With CCSD(T)//ωB97X-D3(BJ), we obtain for the gas-phase dissociative electron attachment e⁻ + SnMe2Cl2 → SnMeCl2 + CH3⁻ (remark: not checked against measurements) a thermochemical threshold energy at 0 K of 2.90 eV.
Calculations on dissociative ionization of gaseous Rh(O)H2 into Rh(O)H + H⁺ + 2 e⁻ by electron impact with r²SCAN-D4//ωB97X-D3(BJ) (remark: not checked against measurements) yield a thermochemical threshold energy at 0 K of 16.18 eV.
With B2GP-PLYP-D3(BJ)//ωB97X-D3(BJ), we obtain for the gas-phase dissociative electron attachment e⁻ + ReO2(OMe) → ReO2⁻ + OCH3 (remark: not checked against measurements) a thermochemical threshold energy at 0 K of 2.60 eV.
With r²SCAN-D4//ωB97X-D3(BJ), we obtain for the gas-phase dissociative electron attachment e⁻ + AsF5 → AsF4 + F⁻ (remark: not checked against measurements) a thermochemical threshold energy at 0 K of 0.89 eV.
With PBE0-D3(BJ)//ωB97X-D3(BJ), we obtain for the GeFCl2 + F⁻ channel of DEA to gaseous GeF2Cl2 (remark: not checked against measurements) a thermochemical threshold energy at 0 K of 1.76 eV.
With CCSD(T)//ωB97X-D3(BJ), we obtain for the gas-phase ion-pair formation e⁻ + Ga(tBu) → Ga⁺ + tBu⁻ + e⁻ (remark: not checked against measurements) a thermochemical threshold energy at 0 K of 8.22 eV.
Calculations on the gas-phase dissociative ionization e⁻ + InMe(OAc) → In(OAc) + CH3⁺ + 2 e⁻ with PBE0-D3(BJ)//ωB97X-D3(BJ) (remark: not checked against measurements) yield a thermochemical threshold energy at 0 K of 10.74 eV.
With B2GP-PLYP-D3(BJ)//ωB97X-D3(BJ), we obtain for the gas-phase dissociative electron attachment e⁻ + InMe2Cl → InMe2 + Cl⁻ (remark: not checked against measurements) a thermochemical threshold energy at 0 K of 0.79 eV.